| crystal | case | method | remark | result |
|---|---|---|---|---|
| Mo(NtBu)2(NMe2)2 adsorbed on Ru(0001), with a quarter layer of O in hcp hollows (2×2) | coverage 0.57 per nm², intact | rev-vdW-DF2 | - | shortest adsorbate–surface Mo–Ru distance 2.65 Å |
| MoF₆ on clean RuAl(110) | coverage 1.00 per nm², intact | r²SCAN+rVV10 | partly dissociated, with a bond stretched by over 18%; at best metastable, as a reacted form is lower in r2SCAN+rVV10 | shortest adsorbate–surface Mo–Ru distance 2.29 Å; shortest adsorbate–surface F–Ru distance 2.25 Å; shortest adsorbate–surface F–Al distance 1.81 Å; largest Δr(Mo–F) upon adsorption 0.426 Å |
| Mo(NMe2)4 adsorbed on bare RuO2(110) | coverage 0.85 per nm², intact | r²SCAN+rVV10 | the slab's magnetism is unchecked; the slab's magnetism is probably much exaggerated; at best metastable, as a reacted form is lower in r2SCAN+rVV10 | shortest adsorbate–surface Mo–Ru distance 2.60 Å; shortest adsorbate–surface H–Ru distance 2.00 Å; shortest adsorbate–surface Mo–O distance 2.02 Å; largest Δr(Mo–N) upon adsorption 0.125 Å; largest Δr(C–H) upon adsorption 0.034 Å; largest Δr(C–N) upon adsorption -0.029 Å |